{"compound": "HfPtSe4", "space_group": "C2/m", "system": "+2% biaxial strain in the (100) plane", "method": "vdW-DF-C09", "energy relative to the unstrained cell [meV/atom]": 5.910, "mean in-plane stress, positive in tension [GPa]": 2.137}
{"compound": "MnFe2Ni2", "space_group": "I4mm, no. 107", "system": "+1% uniaxial strain along [001]", "method": "MEAM (force field)", "energy relative to the unstrained cell [meV/atom]": 0.401, "uniaxial stress, positive in tension [GPa]": 1.141}
{"compound": "Al2PAs", "space_group": "P3m1", "system": "+1% biaxial strain in the (0001) plane", "method": "r2SCAN", "energy relative to the unstrained cell [meV/atom]": 2.506, "mean in-plane stress, positive in tension [GPa]": 1.819}
{"compound": "Al3Ta3N8", "space_group": "Pm", "system": "-0.75% biaxial strain in the (001) plane", "method": "MACE-MPA-0 (machine-learned potential)", "energy relative to the unstrained cell [meV/atom]": 0.922, "mean in-plane stress, positive in tension [GPa]": -1.520}